Q: What does r2SCAN+SOC give for HfTa2NbC4 (C2/m)?
A: The average DOS within approximately ±0.4 eV of the Fermi level is 0.291 states/eV per atom.

Q: What does PBE give for the neutral cobalt vacancy in PtCo2Si6 (No. 71) (cell size N_atoms = 36)?
A: The average DOS within approximately ±0.4 eV of the Fermi level is 0.254 states/eV per atom.

Q: What does LDA give for the neutral hafnium vacancy in ordered Zr0.5Hf0.5N (No. 123) (cell size N_atoms = 32)?
A: The average DOS within approximately ±0.4 eV of the Fermi level is 0.295 states/eV per atom.

Task: estimate the PBEsol result for a neutral Al-on-C antisite in TiNbAlC (P-6m2) (under +0.5% of biaxial strain in the (0001) plane, 32-atom cell).
Answer: average DOS within approximately ±0.4 eV of the Fermi level 0.377 states/eV per atom

Task: estimate the PBEsol result for a substitutional nickel impurity at the cobalt site in Heusler TiCo2Sn (No. 225) (x_Ni = 12.5%).
Answer: average DOS within approximately ±0.4 eV of the Fermi level 0.633 states/eV per atom, net μ_spin per cell 6.814 μ_B and max. atomic spin moment ms 1.052 μ_B

Task: estimate the PBE result for fcc Pt (remark: doubtful).
Answer: average DOS within approximately ±0.4 eV of the Fermi level 1.569 states/eV per atom

Q: What does PBEsol give for LaNi2SnSi (No. 107)?
A: The average DOS within approximately ±0.4 eV of the Fermi level is 0.750 states/eV per atom.

Q: What does r²SCAN give for Si4Ge3C (No. 215)?
A: The average DOS within approximately ±0.4 eV of the Fermi level is 0.055 states/eV per atom and the mixing energy relative to SiGe and SiC in the F-43m structure is 283.9 meV/atom.

Task: estimate the PBEsol result for Ti2TaCo3 (No. 8).
Answer: average DOS within approximately ±0.4 eV of the Fermi level 0.993 states/eV per atom

Q: What does PBEsol give for a neutral Ta vacancy (site 2 of 5) in Ta5NbC3 (P1) (36-atom cell)?
A: The average DOS within approximately ±0.4 eV of the Fermi level is 0.434 states/eV per atom.

Task: estimate the PBEsol result for the (11-20) surface of MnSb (P63/mmc) (4.0 Å film).
Answer: average DOS within approximately ±0.4 eV of the Fermi level 0.653 states/eV per atom, spin polarization ratio near the Fermi energy -28.27 % and max. atomic spin moment ms 3.020 μ_B

Q: What does LDA give for Sr2MgReO6 (No. 225) (remark: doubtful)?
A: The average DOS within approximately ±0.4 eV of the Fermi level is 0.367 states/eV per atom.

Task: estimate the rev-vdW-DF2 result for a substitutional arsenic impurity at the sulfur site (next to 3 Ta) in TaMoS4 (No. 187) (substitution level 1/16).
Answer: average DOS within approximately ±0.4 eV of the Fermi level 0.372 states/eV per atom

Task: estimate the PBEsol result for a neutral Si-on-Nb antisite in NbTi3Si4 (Pmmm) (32-atom cell).
Answer: average DOS within approximately ±0.4 eV of the Fermi level 0.572 states/eV per atom

Q: What does LDA give for a neutral Ti vacancy in TiMoAl4 (Amm2) (under -1% of biaxial strain in the (010) plane (on the ordered crystal's own axes), 36-atom cell)?
A: The average DOS within approximately ±0.4 eV of the Fermi level is 0.600 states/eV per atom.

Q: What does PBEsol give for a neutral N interstitial in Mg (Fm-3m) (27-atom cell)?
A: The average DOS within approximately ±0.4 eV of the Fermi level is 0.463 states/eV per atom.